Calculations on Mo_Si near the amorphous SiO2/MoS2 monolayer heterointerface (distance to interface 2 = 5.3 Å, in a-SiO2, O coordination number 4) with HISS (remark: one site in one model; the same calculation in HSE06 missed its lab check) yield a transition level above valence band of monolayer MoS2 (+1/0) of 0.49 eV.